crystal, space group, method, result
AlGa3N2P2, Cmm2, HSE, calculated band gap 0.3 eV
Pt4Si, I4/m, GGA-PBEsol, lowest optical phonon at the zone centre (negative if imaginary) -142.2 cm⁻¹